BaGeO₃(001) [P2₁2₁2₁]/Si(110) [Fd3̄m] junction by r2SCAN+rVV10 => interface separation energy 1.08 J/m2, shortest film–substrate distance 1.76 Å, potential step due to the interface dipole -3.18 eV